Calculated properties

With r2SCAN ΔSCF on r2SCAN+rVV10 geometries, we obtain for a surface Cu atom (bonded to O, and to Cl of the adsorbate; 0.7 Å below the adsorbate-free surface's top heavy atom; Cu-O 1.85 Å, Cu-adsorbate Cl 2.10 Å) beside reacted SiCl4 (split into Cl3Si (on Cu and O) and Cl (on Cu)) on clean Cu₂O(111) slab (coverage 0.81 per nm²) (remark: its lab check passed, but had no case like this; another termination may be more stable; the surface is metastable, as it has a lower form; includes a rearrangement of the slab; other products may be lower; less sure for a transition metal in a compound) a XPS chemical shift of Cu 2p3/2 from the substrate component of 0.31 eV, a Cu 2p3/2 CLS in the initial-state approximation, relative to the substrate peak of 0.15 eV and a relaxation contribution to the Cu 2p3/2 chemical shift with respect to the substrate peak of 0.16 eV. With transition-state theory on r2SCAN+rVV10 with PBEsol's prefactor, we obtain for an isolated Nb atom adsorbed at the B-type ledge of Rh(111) (triangular microfacet geometry) (remark: this method missed its lab check on barriers; the adatom is metastable, as it's lower once it enters or rearranges the surface; the slab's magnetism may be an artefact) a per-path rate constant for adatom hopping on the terrace at 25 °C of 490000 s⁻¹, a per-path rate constant for adatom hopping on the terrace at 100 °C of 1.1e+07 s⁻¹, a per-path rate constant for adatom hopping on the terrace at 250 °C of 4e+08 s⁻¹ and a per-path rate constant for adatom hopping on the terrace at 400 °C of 2.9e+09 s⁻¹. With r2SCAN+rVV10//rev-vdW-DF2, we obtain for RuCl₂(CO)₃(ads) → RuCl(CO)₃(ads) + Cl(ads) on Ru(0001) at a Zn precoverage of 15.7 nm⁻² (1.02 nm² cell) (remark: the same calculation in rev-vdW-DF2 missed its lab check on clean surfaces' barriers; it may split as it lands) a barrier height from the adsorbed reactant to the transition state of 0.03 eV. Calculations on HfO₂, polar orthorhombic Pca21 structure, O sublattice 3.12% vacant with no charge compensation ((111) film at +2% biaxial strain, Hf32O62 cell, uniform polarization reversal with the polar and spacer layers swapping roles) with LDA (remark: not checked against measurements; another path to the same state is lower) yield a polarisation switching barrier of 115.8 meV per formula unit. Calculations on the vapor-phase ligand redistribution RhCl₃ + Al(N(CH₃)₂)3 → Rh(N(CH₃)₂)Cl₂ + Al(N(CH₃)₂)2Cl with collision theory for hard spheres 5 Å across (remark: not checked against measurements; no saddle was found, and the real rate may be far lower; needs a change of spin, so may be far slower; the pair may be trapped as a complex) yield a log10 of the upper-bound rate coefficient in cm³/(molecule·s) at the high-pressure limit (HPL) for the triplet route at 100 °C of -9.6, a log10 of the upper-bound rate coefficient in cm³/(molecule·s) at the high-pressure limit (HPL) for the triplet route at 200 °C of -9.6, a log10 of the upper-bound rate coefficient in cm³/(molecule·s) at the high-pressure limit (HPL) for the triplet route at 300 °C of -9.5 and a log10 of the upper-bound rate coefficient in cm³/(molecule·s) at the high-pressure limit (HPL) for the triplet route at 400 °C of -9.5. With PBEsol ΔSCF on r2SCAN+rVV10 geometries, we obtain for a Si atom (in SiH3; bonded to 3 H, and to O of the surface) of the adsorbed product of the step O-H* + SiH3(NiPr2) → O-SiH3* + HNiPr2 on GaAs(110), with one OH on each top Ga and one H on each top As (coverage 0.74 per nm²) (remark: not checked against measurements; the surface is metastable, as it has a lower form; the product may have lower forms) a Si 2p3/2 photoelectron binding-energy shift ΔEb, taking Si bonded to 3 H and N in gaseous SiH₃(NiPr₂) as zero of -0.67 eV. With r2SCAN+rVV10, we obtain for wurtzite ZnO with Na on 25% of the cation sites and In on 25% of the cation sites (stress-free, one quasi-random Zn24Na12In12O48 cell) (remark: not checked against measurements) a stiffened longitudinal acoustic velocity along c of 5.06 km/s. With PBEsol, we obtain for layered hexagonal (held flat) AlN with Mg on 6.25% of the cation sites and W on 2.08% of the cation sites (stress-free, one quasi-random Al44Mg3WN48 cell) (remark: not checked against measurements) a ΔE vs. wurtzite (B4) of 139.4 meV per formula unit. Calculations on a Ga vacancy near the interface of pseudomorphic Al0.25Ga0.75N on GaN(0001) (6.1 Å into the Al0.25Ga0.75N from interface 2, the N face, (000-1), of GaN against Al0.25Ga0.75N, at a site bonded to 4 N) with HSE06 (remark: one site in one model) yield a total spin magnetic moment (q = -1) of 2 μ_B, a minimum nitrogen–nitrogen separation across the vacancy in the -1 charge state of 3.47 Å and a largest atomic Hirshfeld spin population, on N, charge state -1 of 0.73 μ_B. Calculations on the reaction Ni(tmeda)Cl2* → NiCl2* + tmeda* on Ni/Si-terminated NiSi(111) precovered with 5.2 Cl per nm² (1.54 nm² cell, tmeda: tetramethylethylenediamine) with RPBE//rev-vdW-DF2 (remark: the layer rearranges into a higher form than its reference, and a lower one may exist; the search may have missed a lower arrangement of the layer; the path may rise further; any barrier to entering the layer is left out; only an estimate, as no saddle converged; may be bound too weakly, as this method favours another spin) yield a TS energy vs. gas-phase reactant of 1.55 eV. With LC-ωPBE-D3(BJ)/SMD//B3LYP-D4, we obtain for aqueous Si-C hydrolysis of low-k OSG (cluster model Si(OSiH₃)₂(OH)-CH₃) (3 further explicit waters, in pure water, an alternative to the lowest path found, dissociative path) (remark: this method missed its lab check; rough, as a constrained structure stands in for a saddle) an overall free-energy barrier ΔG‡ (25 °C, largest climb from the reactants or any earlier minimum) of 210.1 kJ mol⁻¹. Calculations on Al(acac)I adsorbed on Al-terminated Ni2Al3(10-11) (acac: acetylacetonate) with rev-vdW-DF2 yield a net Bader charge of the adsorbate of -2.38 e, an adsorption-induced work function change at a coverage of one adsorbate per 1.21 nm² of 0.21 eV and a highest unscaled harmonic adsorbate frequency ω_max of 3039 cm^-1. With r2SCAN-D4//rev-vdW-DF2, we obtain for solid Al2(NHtBu)2(NMe2)4 (molecular crystal, space group P21/c, 2 formula units per primitive cell) (remark: the same calculation in rev-vdW-DF2 missed its lab check on differences between like compounds; melting and decomposition are ignored; this method overstates metal-organics' vapor pressures, on average over tenfold) a vapour pressure at 25 °C expressed as log₁₀(p/Pa) of -2.9, a vapour pressure at 125 °C expressed as log₁₀(p/Pa) of 2.3, a vapour pressure at 175 °C expressed as log₁₀(p/Pa) of 4.0, a vapour pressure at 225 °C expressed as log₁₀(p/Pa) of 5.3 and a T_subl at p_sat = 1 Torr of 394 K. Calculations on gaseous BMe3(SMe2) (name: (dimethyl sulfide)trimethylboron) with CCSD(T)//ωB97X-D3(BJ) (remark: not checked against measurements; the ion is at best metastable; a dipole-bound anion wouldn't show in this basis) yield an electron affinity (adiabatic, anion in loosely held pieces) of -0.04 eV. With optB88-vdW//rev-vdW-DF2, we obtain for the reaction Zn(C2H5)2* → Zn(C2H5)* + C2H5* on Ni(111) (remark: this method puts whole depositions too far uphill) an energy of reaction with all species adsorbed separately of -0.83 eV. Calculations on the O atom (of those within 4 Å) whose 1s level changes most at an O vacancy holding one H (charge -1; with two electrons trapped on metals) in amorphous InGaZnO_x (In/Ga/Zn molar ratio 1/3/2) with r2SCAN (remark: such values missed their lab check; a learned potential made the glass; some sites may ionize in a larger cell; some sites aren't minima in HSE06; some sites include a lasting rearrangement of the glass; most sites are probably less stable than at charge +1) yield a mean absolute nuclear quadrupole coupling constant C_Q of oxygen-17 across the 3 sites bonded to 1 indium and 2 gallium neighbours of 4.75 MHz and a ⟨abs(C_Q)⟩ of ¹⁷O over 3 sites bonded to 1 In, 1 Ga and 1 Zn of 4.48 MHz.